Q: What does rev-vdW-DF2 give for a neutral H interstitial (Hᵢ) in monoclinic Ge₂La₂Pd in No. 12 (30-atom simulation cell, with respect to the elemental phases) (remark: doubtful: it includes the strain energy of another functional's geometry)?
A: The formation energy E_f is -0.7 eV.

Q: What does r²SCAN give for a neutral Rh-site vacancy (V_Rh) (site 1 of 2) in tetragonal AuRh₃Y₄ in No. 123 (32-atom simulation cell, with respect to the elemental phases)?
A: The formation energy E_f is 1.8 eV.

Task: estimate the DFT-LDA result for neutral antisite U on the Fe sublattice (site 1 of 2) in monoclinic intermetallic UFe8Al4 in No. 12 (26-atom simulation cell, with respect to the elemental phases) (remark: doubtful: it includes the strain energy of another functional's geometry).
Answer: formation energy E_f 0.3 eV

Q: What does DFT-LDA give for a neutral I-on-Pb antisite in CsPbI3 in Cmcm (30-atom cell, from the pure elements) (remark: doubtful: it includes the strain energy of another functional's geometry)?
A: The formation energy E_f is 1.9 eV.

Task: estimate the HSE result for a neutral Ti-site vacancy (V_Ti) in trigonal Al₂BaO₈Ti₂ in No. 147 (26-atom simulation cell, with respect to the elemental phases) (remark: doubtful: it includes the strain energy of another functional's geometry).
Answer: formation energy E_f 16.4 eV

Task: estimate the r2SCAN+SOC result for a neutral Ti antisite on the Si site (Ti_Si) (site 2 of 2) in rhombohedral C₅MoSi₂Ti₂ in No. 160 (40-atom simulation cell, with respect to the elemental phases) (remark: doubtful: it includes the strain energy of another functional's geometry).
Answer: formation energy E_f -0.1 eV

Q: What does GGA-PBEsol give for a neutral Ga-on-Sb antisite in Ga5As4Sb in I-4 (40-atom cell, from the pure elements) (remark: doubtful)?
A: The formation energy E_f is 1.3 eV.

Task: estimate the BLYP result for a neutral Hf vacancy in Sc2Hf2N3 in P-1 (28-atom cell, from the pure elements) (remark: doubtful: it includes the strain energy of another functional's geometry).
Answer: formation energy E_f 2.6 eV

Q: What does r²SCAN give for a neutral Ru antisite on the Ir site (Ru_Ir) in tetragonal IrLa₂O₂P₂Ru in No. 115 (32-atom simulation cell, with respect to the elemental phases)?
A: The formation energy E_f is -0.2 eV.

Q: What does TM give for a neutral Al vacancy in FeAlSi in I4mm (27-atom cell, from the pure elements) (remark: doubtful: it includes the strain energy of another functional's geometry)?
A: The formation energy E_f is 1.1 eV.

Task: estimate the GGA-PBEsol result for a neutral Zn vacancy (site 1 of 3) in CdZn3S3Te in Cm (32-atom cell, from the pure elements) (remark: doubtful).
Answer: formation energy E_f 2.4 eV

Q: What does GGA-PBEsol give for a neutral Ga antisite on the Sb site (Ga_Sb) (site 6 of 6) in monoclinic ordered Ga₀.₅Al₀.₅As₀.₂₅Sb₀.₇₅ in No. 8 (48-atom simulation cell, with respect to the elemental phases) (remark: doubtful: it relaxed to a cell whose proportions differ from the given one's by over 8%)?
A: The formation energy E_f is 1.8 eV.

Q: What does r2SCAN+SOC give for a neutral P antisite on the Rh site (P_Rh) in cubic rhodium triphosphide (RhP₃) in No. 204 (Rh-rich limit, 32-atom supercell) (remark: doubtful: it includes the strain energy of another functional's geometry)?
A: The formation energy E_f is 5.1 eV.

Task: estimate the r²SCAN result for a neutral F-site vacancy (V_F) (site 3 of 3) in triclinic F₆GaPd in No. 2 (32-atom simulation cell, with respect to the elemental phases).
Answer: formation energy E_f 2.3 eV

Task: estimate the GGA-PBEsol result for a neutral Se-site vacancy (V_Se) (site 5 of 6) in monoclinic P₂Se₆TlY in No. 4 (40-atom simulation cell, with respect to the elemental phases).
Answer: formation energy E_f 1.3 eV

Q: What does r²SCAN give for a neutral native Ga interstitial (Gaᵢ) in tetragonal GaPd₂SrZn in No. 119 (25-atom simulation cell, with respect to the elemental phases)?
A: The formation energy E_f is 0.8 eV.

Task: estimate the HSE result for a neutral O vacancy (site 1 of 3) in Na3InP2O8 in C2/m (42-atom cell, from the pure elements) (remark: doubtful: it includes the strain energy of another functional's geometry).
Answer: formation energy E_f 4.6 eV

Q: What does r2SCAN+D3(BJ) give for a neutral Ti-on-Zr antisite in ZrTi2GeO8 in C222 (72-atom cell, from the pure elements)?
A: The formation energy E_f is 0.8 eV.

Q: What does HSE give for a neutral Ti-site vacancy (V_Ti) (next to 6 C) in trigonal CMoNTi in No. 164 (32-atom simulation cell, with respect to the elemental phases) (remark: doubtful: it includes the strain energy of another functional's geometry)?
A: The formation energy E_f is 4.6 eV.

Q: What does TPSS give for a neutral C-site vacancy (V_C) in hexagonal CN₄Ta₅ in No. 187 (40-atom simulation cell, with respect to the elemental phases) (remark: doubtful: it includes the strain energy of another functional's geometry)?
A: The formation energy E_f is 2.3 eV.

Q: What does r²SCAN give for a neutral O interstitial (Oᵢ) in tetragonal InLa₁₂Sn₃ in No. 123 (32-atom simulation cell, with respect to the elemental phases)?
A: The formation energy E_f is -4.2 eV.

Task: estimate the r²SCAN result for a neutral Al antisite on the Ga site (Al_Ga) (site 2 of 2) in tetragonal ordered IrGa₀.₇₅Al₀.₂₅ in No. 123 (32-atom simulation cell, with respect to the elemental phases).
Answer: formation energy E_f -1.2 eV

Q: What does PET-OMat-S (machine-learned potential) give for a neutral Sc vacancy (11-fold site) in Sc4RhNi2 in R-3m (28-atom cell, from the pure elements)?
A: The formation energy E_f is 1.7 eV.

Q: What does GGA-PBEsol give for a neutral Fe-site vacancy (V_Fe) (site 2 of 3) in orthorhombic B₆Fe₅Ni in No. 38 (36-atom simulation cell, with respect to the elemental phases)?
A: The formation energy E_f is 2.0 eV.